compound; symmetry; system; measured; functional; remark; formation energy [eV/atom]
Bi₂SbGaTe₆; Pm; atomically thin sheet, 1 ML; -; r²SCAN+rVV10+SOC; doubtful: it includes the strain energy of another functional's geometry; -0.09
Zr₂Zn₃Al₂Sn; F222; -; -; DFT (PBEsol); -; -0.43
Sc4In3AlN8; R3m; -; -; MACE-MPA-0 (machine-learned potential); -; -0.99
MgBePbGeP₄; I4̄; -; -; DFT (PBEsol); -; -0.15
La4Ag2As4SO; Cm; -; -; hybrid DFT (HSE06); -; -1.59
Au2AsPO8; P-4; -; -; DFT (PBEsol); -; -1.02
La₄Au₆CuAgAl₈; I4̄2m; -; -; r²SCAN+SOC; -; -0.78
LaAl; Cmcm; -; -; hybrid DFT (HSE06); -; -0.50
InGaSe₃; P2₁/m; atomically thin sheet, 1 ML; -; rVV10; -; -0.32
InSbTe₂; P2₁/m; atomically thin sheet, 1 ML; -; hybrid DFT (HSE06); doubtful: it includes the strain energy of another functional's geometry; -0.12
LTO La₂NiO₄; -; -; -; DFT (PBEsol); -; -2.72
Sb₆S₄Se₂Te₃; Cm; atomically thin sheet, 1 ML; -; r²SCAN+D3(BJ); -; -0.19
La₃Mo₂WN₆; C2/m; -; -; SOGGA; -; -1.18
Zr₂MoGe₂; P4/mbm; -; -; DFT (LDA); doubtful: it includes the strain energy of another functional's geometry; -0.71
ordered Cd₀.₂₅Zn₀.₂₅Hg₀.₅S₀.₂₅Te₀.₇₅; Amm2; -; -; DFT (PBEsol); -; -0.28
Mg₂ScSn₃; Cmmm; -; -; hybrid DFT (HSE06); doubtful: it includes the strain energy of another functional's geometry; -0.30
Sc₅S₆; C2/m; -; -; DFT (PBEsol); -; -2.07
Y₄Pt₆ZnPdCd₄; Cm; -; -; DFT (r2SCAN); -; -0.90
MnFe₃Pt₂Al₆; I4mm; -; -; DFT (r2SCAN); doubtful: it relaxed to a cell whose proportions differ from the given one's by over 8%; -0.50
LaTlI; P-3m1; sheet, 1 layer; -; r²SCAN+rVV10+SOC; doubtful: it includes the strain energy of another functional's geometry; -1.24
Hf₂Zr₄CO₂; C2/m; -; -; LAK; doubtful: it includes the strain energy of another functional's geometry; -1.48
LaAlO₃; C2/c; -; LaAlO3 (perovskite, R-3c): formation enthalpy = -1801.6 kJ/mol (298 K); DFT (r2SCAN); -; -3.55
HfVO₄; P2₁/c; -; -; DFT (r2SCAN); -; -3.12
Mg₃Y₃IrPt₂; P6̄2m; -; -; SG4; doubtful: it includes the strain energy of another functional's geometry; -0.77